Calculations on Zr$_3$Co$_2$Zn$_3$ (space group #189) with DFT-r2SCAN yield a computed band gap of 0.0 eV.
With r2SCAN+U, we obtain for PbFe2(SeO3)4 (space group P1) a computed band gap of 2.3 eV.
Calculations on HfPd$_6$Zn$_5$ (space group #65) with DFT-r2SCAN yield a computed band gap of 0.0 eV.
Calculations on Mn$_3$(P$_2$O$_7$)$_2$ (space group #1) with r2SCAN+U yield a computed band gap of 0.5 eV.